First-principles data

| formula | system | functional | remark | result |
|---|---|---|---|---|
| α-cristobalite-type SiO2(101) with a surface NH2 concentration of 4.9 × 10¹⁸ m⁻² | surface N atom (bonded to H and Si, and to Hf of the adsorbate; 0.4 Å below the adsorbate-free surface's top heavy atom) beside the adsorbed product of the step N-H* + HfCl4 → N-HfCl3* + HCl, coverage 0.61 per nm² | HSE06 ΔSCF on r2SCAN+rVV10 geometries | its lab check passed, but had no case like this; one of several forms of this termination; the surface is metastable, as it has a lower form; the product may have lower forms | N 1s XPS peak position on a binding-energy scale zeroed at the adsorbate-free surface's vacuum level and calibrated with one measured line 401.47 eV |
| amorphous InGaZnO4 (cooled at 3 K/ps) | In atom (bonded to 6 O; 2.83 Å from the defect) at interstitial H (charge +1; as a hydroxyl; nearest metals Ga at 2.3 Å, Ga at 2.6 Å, In at 2.8 Å, In at 3.1 Å and In at 3.1 Å) | LAK on r2SCAN geometries | such values missed their lab check, which had only other elements; a learned potential made the glass | ¹¹⁵In nuclear quadrupole coupling constant (C_Q) -272 MHz |
| 1-dimethylamino-2-methyl-2-propanol adsorbed on hydroxylated α-Al2O3(0001), with 15.3 bridging OH per nm² | coverage 0.73 per nm², intact | rev-vdW-DF2//r2SCAN+rVV10 | not checked against measurements | energy of adsorption, negative when adsorption is favorable -1.01 eV |
| reaction Al(CH3CH(CH2)CH3)(Cp)* → Al(Cp)* + CH3CH(CH2)CH3* on Al-terminated γ-TiAl(110) | - | optB88-vdW//rev-vdW-DF2 | this method puts whole depositions too far uphill | ΔE of reaction with adsorbates at infinite separation 0.01 eV |
| aqueous equilibrium [Ni(H2O)6]²⁺ + C2H4O7P2⁴⁻ ⇌ [Ni(C2H4O7P2)(H2O)4]²⁻ + 2 H2O | ligand, in any protonation state: 1-hydroxyethane-1,1-diphosphonate | r2SCAN-D4/SMD//B3LYP-D4 with 12 explicit outer waters | the same calculation in ωB97M-V/SMD missed its lab check; the method's mean absolute error on like measurements is 1.9 log units | log K for binding at 25 °C 13.5 |
| the gas-phase dissociative electron attachment e⁻ + SiH2Cl → SiH2⁻ + Cl | - | B2GP-PLYP-D3(BJ)//ωB97X-D3(BJ) | not checked against measurements | thermochemical onset at 0 K 2.69 eV |
| gas-phase reaction SnCl3(NiPr2) → SnCl3(NHiPr) + propene | - | PBE0-D3(BJ) | not checked against measurements | heat of reaction at 298 K (ΔH, negative if exothermic) 74.9 kJ mol⁻¹; ΔrS(298 K, 1 bar) 188 J/(mol K) |
| K (single atom) / free-standing pristine 1L 1H-MoS2 | - | r2SCAN+rVV10 | not checked against measurements | ΔE‡ for passage through the sheet, relative to the landing site 10.74 eV |
| gas-phase reaction WOCl4 + CH3OH → WO(CH3O)Cl3 + HCl | - | ωB97X-D3(BJ) | - | reaction entropy ΔS_r (298 K, 1 bar) -11.3 J/(mol K); ZPE contribution to the enthalpy of reaction -9.2 kJ mol⁻¹ |
| the reaction Al(CH3CH(CH2)CH3)2* + TaF5* → Al(CH3CH(CH2)CH3)2F* + TaF4* on Al-terminated Al3Ta(110) | - | rev-vdW-DF2 | - | Ta–F distance in the transition state, breaking bond 2.56 Å; Al-F bond length in the transition state (forming bond) 2.46 Å; transition-state imaginary-mode wavenumber with immobile slab atoms, sign dropped 146 cm-1; Bader charge on the adsorbate in the transition state (net) -2.53 e; ZPE correction to the forward barrier -0.02 eV |
| β-Si3N4(0001) (OH: 6.0 nm⁻², NH: 6.0 nm⁻²) | etch step (*N)2SiF2 + HF(g) + NH3(g) → (*N)SiF3 + *NH + NH3(g) (HF breaking the Si-N back bond, with NH3 as the proton's relay; once the site has reacted with 1 HF; the site also has a dative bond to *NH2), 1.50 nm² cell | rev-vdW-DF2//r2SCAN+rVV10 | not checked against measurements; a lower adsorbed state, with the proton already passed, may exist; a proton is already shared or passed in the adsorbed state; the surface is metastable, as it has a lower form | energy of co-adsorption of both molecules prior to reaction (exothermic negative) -1.73 eV |
| vapor-phase elimination of atomic F from GeF2(OH)2 to give GeF(OH)2 | - | B2GP-PLYP-D3(BJ)//ωB97X-D3(BJ) | not checked against measurements | bond strength (BDE, 0 K) 5.41 eV |
| H-terminated Si(111) (one H per surface Si atom) | etch step (*Si)Si(OH)3 + H2O(g) + NH3(g) → *SiH + NH3(g) + Si(OH)4(g) (H2O breaking the last Si-Si back bond, with NH3 as the proton's relay; once the site has reacted with 2 H2O), 1.15 nm² cell | RPBE//r2SCAN+rVV10 | not checked against measurements | energy of co-adsorption of both molecules prior to reaction (exothermic negative) -0.50 eV |
| an isolated pair of neutral N and Bi atoms | lowest electronic state found, relative to the separate atoms | scalar-relativistic ωB97M-V | not checked against measurements; lacks spin-orbit coupling, which matters here | pair potential V(r) at r = 1.4 Å 7.780 eV; pair potential V(r) at r = 1.5 Å 2.773 eV; pair potential V(r) at r = 1.6 Å -0.158 eV; pair potential V(r) at r = 1.8 Å -2.385 eV; pair potential V(r) at r = 2 Å -2.402 eV |
| Ru(0001) surface with a 1/4 ML p(2×2) oxygen adlayer in hcp hollow sites | Br atom (in Br2Si; bonded to Si) of reacted SiBr4 (split into Br2Si (on O and Ru) and 2 × Br (on Ru)), coverage 0.99 per nm² | r2SCAN on r2SCAN+rVV10 geometries | other products may be lower | net Bader charge of the bromine atom in the ground state -0.65 e; atoms-in-molecules (AIM) charge on Br with the core vacancy present and its charge counted -0.01 e; increase in the adsorbate's Bader electron population with the core hole (an overestimate of the charge transfer) 0.79 |
| wurtzite AlN with Sb on 8.33% of the cation sites | stress-free, one quasi-random Al44Sb4N48 cell | HSE06 | the same calculation in r2SCAN+rVV10 missed its lab check | thickness-extensional coupling factor squared, k_t² 1.9 % |